First-principles data

According to r2SCAN, Pt$_{12}$Fe$_3$Mn (P4/mmm) has a compression modulus of 243 GPa.
According to r2SCAN+rVV10, CdMg$_2$Rb$_3$Cl$_9$ (P$\bar{3}$m1) has a valence-band separation E$_{v1}$ − E$_{v2}$ of 0.00 eV.
According to r2SCAN+rVV10, SrAu2Te2 (P-3m1) has a ΔE$_f$ of -0.73 eV/atom.
According to r2SCAN+U, BiMnInO6 (P-31c) has a ΔE$_f$ of -1.51 eV/atom.
According to r2SCAN+rVV10, La$_7$SbS$_5$ (Cmcm) has an average volume of lanthanum atoms by Bader partitioning of 24.9 Å3, an average volume of antimony atoms by Bader partitioning of 43.5 Å3 and an average volume of sulfur atoms by Bader partitioning of 27.9 Å3.
At the r2SCAN level, Co$_2$NdB$_2$ (P2$_1$/c) shows an optical reflectivity R at 450 nm of 45 %, an optical reflectivity R at 550 nm of 53 %, an optical reflectivity R at 633 nm of 57 % and an optical reflectivity R at 650 nm of 57 %.
At the r2SCAN level, NpMgAg$_2$S$_4$ (P2/m) shows a volume of 20.3 Å³/atom.
At the r2SCAN level, Sc2Pd (P-62m) shows an absorption cross section per unit volume of a small sphere in water from 400 to 700 nm of 18 μm²/μm³ and an absorption cross section per unit volume of a small sphere in water from 700 to 1350 nm of 7.5 μm²/μm³.